- MgAl2GeO6 (P-3m1), (0001) in-plane biaxial strain of -1.6%: rev-vdW-DF2 volume 10.5 Å3/atom
- PdCu2Te6 (P-31m), (0001) in-plane biaxial strain of +1.5%: DFT (r2SCAN) volume 24.4 Å3/atom
- VZnCd2In3 (C2/m): SOGGA calculated band gap 0.00 eV
- Cu2FeAlO4 (P312): DFT (r2SCAN) (remark: doubtful: the cells may be in different spin or electronic states, so their differences needn't come from the stated change) energy difference ΔE with respect to the P-3m1 ordered configuration -51.95 meV/atom